Calculations on AgNbN₂ in No. 166 with G₀W₀@r²SCAN yield a one-shot GW lifetime of electrons 15 eV above the bottom of the conduction band of 0.58 fs.